First-principles data

| compound | space group | system | theory | remark | result | experiment |
|---|---|---|---|---|---|---|
| orthorhombic Mn2GeN3 | Cmc21 | (001) face | r2SCAN | - | E_surf 1.23 J m-2 | - |
| SrOs3RhB4 | Pc | - | r2SCAN | - | theoretical density 11.54 g/cm^3; decomposition energy ΔEd (compound minus competing phases) 38 meV atom⁻¹; cohesive energy (E_coh) 6.57 eV/atom; Fermi-level density of states 0.61 per eV per atom | - |
| monoclinic V3CrAl2O12 | C2/m | - | r²SCAN+U, with HSE06's ε∞ | - | highest Γ-point phonon frequency including LO–TO splitting 1040 cm-1; birefringence Δn at zero frequency 3.27 | - |
| cubic Ag3Mn | Pm-3m | - | PBEsol | - | intrinsic (phonon-limited) resistivity along the easy transport direction at 300 K 9.36 μΩ cm; magnitude of the average transport spin polarization (electron–phonon scattering only) 0.00 %; maximum spin polarization of the phonon-limited current over all directions 0.00 % | - |
| rhombohedral PbGeSe2 | R3m | (11-20) face | r²SCAN+rVV10 | - | E_surf 0.40 J m-2 | - |
| orthorhombic VCo2LiO6 | Cmc21 | - | r²SCAN+U | - | theoretical density 4.41 g/cm^3; decomposition energy ΔEd (compound minus competing phases) 134 meV atom⁻¹ | - |
| trigonal Mo3Ga4Mn2BeZnO16 | P3m1 | - | HSE06 | the magnetic order is undecided | maximum local moment m_max 4.16 Bohr magnetons; magnetic polarization J 0.00 T | - |
| cubic AlRe2Ti | Fm-3m | (210) face | r2SCAN | - | E_surf 2.22 J m-2 | - |
| orthorhombic HfSc2O5 | Cmcm | temperature: 300 | r2SCAN | - | phonon thermal conductivity along the c axis at 300 K from r2SCAN Boltzmann transport calculations 13.65 W m⁻¹ K⁻¹ | - |
| monoclinic CuTlO | P21/m | - | r²SCAN+U | - | formation energy per atom -0.60 eV/atom | - |
| tetragonal Ni4TiHf3Ge4 | I-42m | (001) face, spin polarization neglected | r2SCAN | may be polar | E_surf 2.26 J m-2 | - |
| orthorhombic NiPSe | Pbcn | - | r²SCAN+rVV10 | - | bulk elastic modulus 69 GPa | - |
| orthorhombic NbTa2B2 | Cmmm | - | r2SCAN | - | formation energy per atom -0.73 eV/atom | - |
| rhombohedral PdBiLa4Se3 | R3m | - | r²SCAN+rVV10 | - | theoretical density 7.07 g/cm^3; decomposition energy ΔEd (compound minus competing phases) 180 meV atom⁻¹; cohesive energy (E_coh) 5.26 eV/atom; Fermi-level density of states 0.47 per eV per atom | - |
| monoclinic In3S2 | C2/m | - | HSE06 | - | computed Eg (direct) 1.41 eV | - |
| orthorhombic Ga2Co3Fe3 | Pmmm | - | r2SCAN | - | maximum local moment m_max 2.95 Bohr magnetons; magnetic polarization J 1.50 T; magnitude of the spin polarisation P at the Fermi energy 12 %; energy gain of the FM state over the most stable alternative spin configuration 97 meV per magnetic atom | - |
| trigonal InSb4Te7 | P-3m1 | - | r²SCAN+rVV10 | - | cell volume per atom 32.2 A^3/atom | - |
| hexagonal PbCsSb | P63mc | - | HSE06 | - | computed Eg (direct) 0.85 eV | - |
| W12O32N | Amm2 | - | r2SCAN | - | bulk elastic modulus 218 GPa | - |
| monoclinic NaAsSeS | Cc | - | DD-r²SCANH with spin-orbit coupling | - | computed electronic band gap 1.80 eV | - |
| tetragonal MnSiN2 | P41212 | - | r2SCAN | - | theoretical density 4.19 g/cm^3; decomposition energy ΔEd (compound minus competing phases) 44 meV atom⁻¹; cohesive energy (E_coh) 5.37 eV/atom | MnSiN2 (β-NaFeO2 type, Pna21): density 4.22 g/cm³ (directly measured, not X-ray) |
| triclinic Mg11Ba2Tl2Sb2F34 | P-1 | - | r2SCAN | - | cell volume per atom 13.3 A^3/atom | - |
| cubic Co2V3PN | Fd-3m | - | r2SCAN | - | bulk elastic modulus 270 GPa | - |
| orthorhombic NiCu2O3 | Pmmn | - | r²SCAN+U | - | cell volume per atom 9.8 A^3/atom | - |